When monoclinic ZrTa2N3 [C2/m] is calculated with PBE, the mean density of states in a window of roughly ±0.4 eV centred on EF is 0.389 states/eV per atom.
When a two-dimensional crystal of MoReS2Se2 is calculated with r2SCAN, the mean density of states in a window of roughly ±0.2 eV centred on EF is 0.451 states/eV per atom.
When tetragonal ordered Ba0.5Sr0.5Hf0.5Zr0.5O3 [P4/nmm] is calculated with SevenNet-0 (machine-learned potential), the average volume per atom is 14.8 Å^3/atom.
We ran PBEsol on orthorhombic Ti2NbWCo8 [Pmm2] and found that its average volume per atom is 11.8 Å^3/atom.
We ran LDA on MnTi2HfO6 [R3] (remark: doubtful) and found that its mean density of states in a window of roughly ±0.2 eV centred on EF is 0.289 states/eV per atom, its spin polarization near the Fermi level is -84.68 % and its largest atomic spin magnetic moment is 4.183 μ_B.
We ran PBEsol on cubic ScPb2TaS6 [Fm-3m] and found that its ΔEf is -0.81 eV/atom.
When hexagonal HfC (hafnium monocarbide) [P6_3mc] (-1.5% biaxial strain parallel to (0001)) is calculated with PBE (remark: doubtful), the average ε∞ is 13.80.
When cubic BaSnO3 [Pm-3m] (+1% uniaxial strain along [001]) is calculated with PBEsol (remark: doubtful), the directionally averaged hole effective mass (harmonic mean) is 0.973 m₀.
When a sheet of Bi2Te3 is calculated with HSE06, the electron affinity is 4.42 eV.
When Ag2CaNI [P4/mmm] is calculated with HSE06, the calculated lowest direct band-gap energy E_dir is 2.062 eV.
When CdZnSn2O6 [R3] (+1.5% shear strain between [11-20] and [0001]) is calculated with MACE-MPA-0 (machine-learned potential), the E_strain is 0.158 meV/atom and the shear stress σs is 0.265 GPa.
We ran PBEsol on orthorhombic Mn2FePd3 [Cmmm] and found that its magnetization M is 1.94 μB/atom.
When LiMgAs [F-43m] (+1.5% uniaxial strain along [001]) is calculated with MS2, the average volume per atom is 19.6 Å^3/atom.
We ran PBE on monoclinic ordered In0.8Ga0.2Sb [Cm] (-2.4% biaxial strain parallel to (001)) (remark: doubtful) and found that its E_strain is 8.795 meV/atom.
When orthorhombic NbWC2 [Pmm2] is calculated with PBEsol, the average volume per atom is 10.8 Å^3/atom.
When monoclinic Zn2As2O7 (zinc pyroarsenate) [C2/m] (+1.5% biaxial strain parallel to (100)) is calculated with PBE, the E_strain is 2.891 meV/atom and the average in-plane stress (tensile positive) is 2.606 GPa.